First-principles data

| Compound | Symmetry | System | Theory | Remark | Result | experiment |
|---|---|---|---|---|---|---|
| Nb1 Ru2 Ti1 | P4/mmm | -1.5% axial strain in the [110] direction | DFT-PBEsol | - | lattice parameter a 3.040 Å; unit-cell parameter c 6.350 Å; theoretical density 9.704 g/cm^3; average nearest-neighbor distance ⟨dNN⟩ 2.629 Å; shortest Nb nearest-neighbour distance 2.712 Å; longest Nb–neighbour distance in the first coordination sphere 3.175 Å | - |
| Al1 Co1 Ru1 Sn1 | P4mm | -1% (001) biaxial strain | DFT-PBE | - | lattice parameter a 3.069 Å; unit-cell parameter c 6.051 Å; theoretical density 8.907 g/cm^3; average nearest-neighbor distance ⟨dNN⟩ 2.613 Å; shortest Ru nearest-neighbour distance 2.605 Å; longest Ru–neighbour distance in the first coordination sphere 3.180 Å | - |
| Y2ZnO4 | R3m | -3% biaxial strain in the (11-20) plane | DFT-PBE | - | lattice parameter a 3.607 Å; unit-cell parameter c 25.93 Å; theoretical density 5.084 g/cm^3; average nearest-neighbor distance ⟨dNN⟩ 2.096 Å; shortest Y nearest-neighbour distance 2.120 Å; longest Y–neighbour distance in the first coordination sphere 2.437 Å | - |
| Bi4 O4 Se1 Te1 | Cmmm | - | DFT (r2SCAN) | - | lattice parameter a 5.582 Å; cell length b 12.56 Å; unit-cell parameter c 5.582 Å; theoretical density 9.390 g/cm^3; average nearest-neighbor distance ⟨dNN⟩ 2.540 Å; shortest Te nearest-neighbour distance 3.372 Å | - |
| La2FeCu6Cd3 | P2/m | - | DFT-PBE | - | lattice parameter a 5.337 Å; cell length b 4.303 Å; unit-cell parameter c 9.783 Å; conventional-cell β 92.40 deg | - |
| Ag3 Mn2 O13 Ti4 | C2/m | - | PBE+U | - | lattice parameter a 14.70 Å; cell length b 3.841 Å; unit-cell parameter c 9.540 Å; conventional-cell β 102.8 deg | - |
| Al3 C5 Ti3 | P63/mmc | under 5 GPa | DFT-PBEsol | - | lattice parameter a 3.182 Å; unit-cell parameter c 25.79 Å; theoretical density 4.179 g/cm^3; average nearest-neighbor distance ⟨dNN⟩ 2.032 Å; mean distance between the titanium site and the 6 closest atoms 2.217 Å | - |
| Cr1 Mo2 O12 Sr4 | P1 | - | PBE+U | - | lattice parameter a 5.634 Å; cell length b 5.683 Å; unit-cell parameter c 9.733 Å | - |
| Al | Fm-3m | under 16 GPa | DFT-PBEsol | - | lattice parameter a 3.829 Å; theoretical density 3.193 g/cm^3; average nearest-neighbor distance ⟨dNN⟩ 2.707 Å; shortest Al nearest-neighbour distance 2.707 Å; longest Al–neighbour distance in the first coordination sphere 2.707 Å; relative volume change -13.14 % | Al (Fm-3m) at ambient pressure: density = 2.7 g/cm³ (cast); Al (fcc, Fm-3m) at ambient pressure: a = 4.05 Å (298 K, X-ray diffraction) |
| As1 In3 P2 | I-4m2 | - | DFT-PBE | - | lattice parameter a 4.257 Å; unit-cell parameter c 18.06 Å; theoretical density 4.884 g/cm^3; average nearest-neighbor distance ⟨dNN⟩ 2.597 Å | - |
| F1 N1 Pt1 | P3m1 | under 2 GPa | rev-vdW-DF2 | - | lattice parameter a 3.062 Å; unit-cell parameter c 4.496 Å; theoretical density 10.37 g/cm^3; average nearest-neighbor distance ⟨dNN⟩ 2.090 Å; mean distance between the nitrogen site and the 3 closest atoms 2.027 Å | - |
| AuTlTe2 | I-4m2 | -1.5% biaxial strain in the (001) plane | DFT-PBEsol | - | lattice parameter a 3.696 Å; unit-cell parameter c 16.50 Å; theoretical density 9.671 g/cm^3; average nearest-neighbor distance ⟨dNN⟩ 2.862 Å; shortest Au nearest-neighbour distance 2.681 Å; longest Au–neighbour distance in the first coordination sphere 2.681 Å | - |
| In2GaPAs2 | P3m1 | - | DFT-PBE | - | lattice parameter a 4.216 Å; unit-cell parameter c 10.39 Å; theoretical density 4.986 g/cm^3; average nearest-neighbor distance ⟨dNN⟩ 2.556 Å | - |
| Br1 Cd1 Cs1 I2 | Pmmm | +1.2% axial strain in the [010] direction | DFT-PBEsol | - | lattice parameter a 4.326 Å; cell length b 5.526 Å; unit-cell parameter c 7.924 Å; theoretical density 5.077 g/cm^3; average nearest-neighbor distance ⟨dNN⟩ 3.089 Å; shortest Cs nearest-neighbour distance 3.962 Å | - |
| Cu3 In2 O6 Y1 | C2/m | +2.4% axial strain in the [001] direction | DFT-PBEsol | - | lattice parameter a 5.841 Å; cell length b 10.07 Å; unit-cell parameter c 6.210 Å; theoretical density 5.897 g/cm^3; average nearest-neighbor distance ⟨dNN⟩ 1.926 Å; shortest In nearest-neighbour distance 2.195 Å | - |
| As2 Co1 Mn1 Na2 | P-4m2 | -1.6% (110) biaxial strain | DFT-PBEsol | doubtful | lattice parameter a 3.869 Å; unit-cell parameter c 6.877 Å; theoretical density 4.998 g/cm^3; average nearest-neighbor distance ⟨dNN⟩ 2.544 Å; shortest Mn nearest-neighbour distance 2.361 Å; longest Mn–neighbour distance in the first coordination sphere 2.361 Å | - |
| C3 Er2 Fe17 | R-3m | - | DFT-PBE | - | lattice parameter a 8.579 Å; unit-cell parameter c 12.49 Å | - |
| Pb2 W1 | P6222 | +2% (0001) biaxial strain | DFT-PBEsol | - | lattice parameter a 5.569 Å; unit-cell parameter c 7.433 Å; theoretical density 14.93 g/cm^3; average nearest-neighbor distance ⟨dNN⟩ 2.937 Å; shortest Pb nearest-neighbour distance 2.937 Å; longest Pb–neighbour distance in the first coordination sphere 3.808 Å | - |
| GeTi3O8 | R3m | +1.2% biaxial strain in the (0001) plane | DFT-PBEsol | - | lattice parameter a 5.897 Å; unit-cell parameter c 28.23 Å; theoretical density 2.017 g/cm^3; average nearest-neighbor distance ⟨dNN⟩ 1.779 Å; shortest Ti nearest-neighbour distance 1.793 Å; longest Ti–neighbour distance in the first coordination sphere 1.814 Å | - |
| anatase (TiO2) | - | - | DFT (LDA) | - | lattice parameter a 3.745 Å; unit-cell parameter c 9.453 Å; theoretical density 4.000 g/cm^3; average nearest-neighbor distance ⟨dNN⟩ 1.914 Å | a = 3.785, c = 9.513 Å (anatase, powder, diffraction database), density = 3.894 g/cm³ (anatase, 298 K) |
| CsFe2In9 | Cmmm | - | DFT-PBE | - | lattice parameter a 9.023 Å; cell length b 15.79 Å; unit-cell parameter c 4.295 Å | - |
| Mo2 S1 Se3 | P3m1 | +2.4% axial strain in the [0001] direction | PBE+D3(BJ) | - | lattice parameter a 3.239 Å; unit-cell parameter c 25.69 Å; theoretical density 6.559 g/cm^3; average nearest-neighbor distance ⟨dNN⟩ 2.487 Å; shortest Se nearest-neighbour distance 2.520 Å; longest Se–neighbour distance in the first coordination sphere 2.530 Å | - |
| Al1 As1 Ga1 N1 | P3m1 | +3% axial strain in the [1-100] direction | DFT-PBEsol | - | lattice parameter a 3.632 Å; unit-cell parameter c 5.969 Å; theoretical density 4.629 g/cm^3; average nearest-neighbor distance ⟨dNN⟩ 2.052 Å; shortest As nearest-neighbour distance 2.351 Å; longest As–neighbour distance in the first coordination sphere 2.442 Å | - |
| pyrolusite (MnO2) | - | +2% axial strain in the [001] direction | DFT-PBEsol | - | lattice parameter a 4.351 Å; unit-cell parameter c 2.888 Å; theoretical density 5.281 g/cm^3; average nearest-neighbor distance ⟨dNN⟩ 1.875 Å; shortest Mn nearest-neighbour distance 1.875 Å; longest Mn–neighbour distance in the first coordination sphere 1.879 Å | unstrained MnO2 (pyrolusite (beta, rutile type), P42/mnm): density = 5 g/cm³ (approximate value); unstrained MnO2 (β, rutile type, P42/mnm): a = 4.396, c = 2.871 Å |
| Ge1 O7 Si1 Y2 | Cm | +1% (001) biaxial strain | DFT-PBEsol | - | lattice parameter a 6.984 Å; cell length b 9.132 Å; unit-cell parameter c 4.795 Å; theoretical density 4.340 g/cm^3; average nearest-neighbor distance ⟨dNN⟩ 1.787 Å; shortest O nearest-neighbour distance 1.644 Å | - |
| Al10 Mo1 W1 | P312 | - | DFT-PBE | - | lattice parameter a 4.912 Å; unit-cell parameter c 8.885 Å; theoretical density 4.916 g/cm^3; average nearest-neighbor distance ⟨dNN⟩ 2.754 Å; shortest Mo nearest-neighbour distance 2.750 Å; longest Mo–neighbour distance in the first coordination sphere 2.836 Å | - |
| V2WMoS8 | P-6m2 | +1.5% biaxial strain in the (0001) plane | rev-vdW-DF2 | - | lattice parameter a 3.212 Å; unit-cell parameter c 24.02 Å; theoretical density 4.936 g/cm^3; average nearest-neighbor distance ⟨dNN⟩ 2.393 Å; shortest V nearest-neighbour distance 2.365 Å; longest V–neighbour distance in the first coordination sphere 2.366 Å | - |
| Hf1 O8 Ti1 V2 | P2 | - | DFT-PBE | - | lattice parameter a 5.429 Å; cell length b 5.442 Å; unit-cell parameter c 5.570 Å; theoretical density 5.270 g/cm^3; average nearest-neighbor distance ⟨dNN⟩ 1.928 Å; conventional-cell β 119.1 deg | - |
| Ga5AlN6 | P3m1 | -1.2% biaxial strain in the (0001) plane | DFT-PBEsol | - | lattice parameter a 3.132 Å; unit-cell parameter c 15.55 Å; theoretical density 5.777 g/cm^3; average nearest-neighbor distance ⟨dNN⟩ 1.918 Å; shortest N nearest-neighbour distance 1.892 Å; longest N–neighbour distance in the first coordination sphere 1.954 Å | - |
| Co5 Fe4 Pt1 | Cmmm | - | DFT-PBEsol | - | lattice parameter a 2.797 Å; cell length b 4.120 Å; unit-cell parameter c 19.93 Å; theoretical density 10.31 g/cm^3; average nearest-neighbor distance ⟨dNN⟩ 2.394 Å; shortest Fe nearest-neighbour distance 2.366 Å | - |
| YAlO3 | R-3 | +1% biaxial strain in the (0001) plane | DFT-PBEsol | - | lattice parameter a 5.258 Å; unit-cell parameter c 14.20 Å; theoretical density 4.803 g/cm^3; average nearest-neighbor distance ⟨dNN⟩ 1.978 Å; shortest O nearest-neighbour distance 1.928 Å; longest O–neighbour distance in the first coordination sphere 2.179 Å | YAlO3 (orthorhombic, Pnma): density = 5.35 g/cm³ (single crystal, undoped) |
| CaF2-type NiSi2 | - | under 4 GPa | DFT-PBE | - | lattice parameter a 5.397 Å; theoretical density 4.853 g/cm^3; average nearest-neighbor distance ⟨dNN⟩ 2.337 Å; shortest Si nearest-neighbour distance 2.337 Å; longest Si–neighbour distance in the first coordination sphere 2.337 Å; relative volume change -2.594 % | NiSi2 (C1 (CaF2 type), Fm-3m) at ambient pressure: a = 5.41 Å; NiSi2 (cubic, Fm-3m) at ambient pressure: density = 4.83 g/cm³ (298 K) |